First-principles data

According to PBEsol on r²SCAN geometries, Na dissolved in NbSi₂ in P6₂22 (rich limits set by the pure elements or spontaneous vacancies, ignoring other compounds) (remark: the same calculation in r2SCAN missed its lab check) has an equilibrium activation energy Q for diffusion via Si vacancies in the Nb-rich limit, measured from its lowest-energy site of 2.55 eV and an equilibrium Ea for Si-vacancy-assisted diffusion from the ground-state site, Si-rich of 4.89 eV.
According to r2SCAN, dissolved Bi in NiSi2 in Fm-3m (rich limits set by the pure elements or spontaneous vacancies, ignoring other compounds) (remark: this method missed its lab check; this route is in doubt) has an equilibrium activation energy Q for diffusion via Si vacancies in the Ni-rich limit, measured from its lowest-energy site of 0.70 eV and an equilibrium Ea for Si-vacancy-assisted diffusion from the ground-state site, Si-rich of 0.87 eV.
At the PBEsol on r²SCAN geometries level, In dissolved in MoSi₂ in I4/mmm (rich limits set by the pure elements or spontaneous vacancies, ignoring other compounds) (remark: the same calculation in r2SCAN missed its lab check; may not be converged with the cell's size; this route is in doubt) shows an equilibrium activation energy Q for diffusion via Si vacancies in the Mo-rich limit, measured from its lowest-energy site of 2.30 eV and an equilibrium Ea for Si-vacancy-assisted diffusion from the ground-state site, Si-rich of 3.20 eV.